Simulation summary

At the r2SCAN's bands with HSE06's correction to the gap (with spin-orbit coupling) level, pyrite-type CdSe2 (temperature: 600, carriers: electrons, doping: 19) shows a theoretical band gap with spin-orbit coupling of 1.48 eV.